Calculated properties

[HSE06] Zn vacancy with added H near the interface of amorphous HfO2 on amorphous InGaZn4O7, a-InGaZn4O7 side of interface 1, d = 2.2 Å (remark: one site in one model; includes a wider rearrangement of the stack; the passivant doesn't stay bonded at the defect; its depth differs with its charge; not checked against measurements): binding energy (positive if bound) relative to interstitial H 5.8 Å into the amorphous InGaZn4O7, Fermi level at the CBM of amorphous InGaZn4O7 = 0.87 eV